DFT results

Ti4CuAl5 in P-6m2, No. 187 | r²SCAN | density of states N(E) averaged over approximately E_F ± 0.2 eV 0.862 states/eV per atom
CrCdInF6 in P312, No. 149 | LAK | net magnetization 0.33 μB/atom
Sc2GaAlN4 in P4/mmm, No. 123 | PET-OMAD-S+D3(BJ) (machine-learned potential) | Hill shear modulus 167.4 GPa | E_Hill 401.3 GPa | elastic stiffness constant C11 486.8 GPa | elastic stiffness constant C12 64.67 GPa | elastic stiffness constant C13 124.3 GPa | elastic stiffness constant C33 399.4 GPa
LiO8 in Cm, No. 8 | GGA-PBEsol | density of states N(E) averaged over approximately E_F ± 0.2 eV 0.282 states/eV per atom
ZnAlAsSe in R3m, No. 160, -1.5% isotropic strain within the (0001) plane | PET-OMAD-S (machine-learned potential) | energy relative to the unstrained structure 4.529 meV/atom | mean in-plane stress σ_∥ (positive = tensile) -2.170 GPa
Sr2Au in I4/mmm, No. 139 | GGA-PBEsol | mean Fermi speed 4.688 10⁵ m/s | Hill shear modulus 13.18 GPa | E_Hill 33.68 GPa | elastic stiffness constant C11 53.42 GPa | elastic stiffness constant C12 16.91 GPa | elastic stiffness constant C13 13.49 GPa
Ti3Rh2Ag in P4/mmm, No. 123 | GGA-PBEsol | elastic stiffness constant C33 192.2 GPa | elastic stiffness constant C44 61.89 GPa | maximum site-projected spin moment 0.279 Bohr magnetons | directionally averaged bare plasma frequency 4.483 eV | Drude ħω_p (ab-plane component) 4.665 eV | Drude plasma frequency for light polarized along c 4.095 eV
chalcopyrite LiInS2 in I-42d, No. 122 | r²SCAN+rVV10 | ΔE_f -1.18 eV/atom
Ag2MgSnCl6 in R3, No. 146 | GGA-PBEsol | incompressibility 44 GPa
K3LuTa2O8 in P-3m1 | r²SCAN | electron effective mass 0.53 m_e
HfRuI4Br2 in C2/m | rVV10 (remark: doubtful) | electron effective mass 0.81 m_e
Ta5Pt in Cmmm, on the lattice of V5Pt | r²SCAN | mean nearest-neighbor separation 2.543 angstrom | mean distance between the Ta site and its first-shell neighbors 2.746 angstrom